Q: What does DFT (PBEsol) give for orthorhombic B4AlSb3As2 (Imm2)?
A: The bulk modulus is 87 GPa.

Q: What does PET-MAD-S 1.6 (machine-learned potential) give for Be2CuInS4 (I-42m)?
A: The bulk modulus is 84 GPa.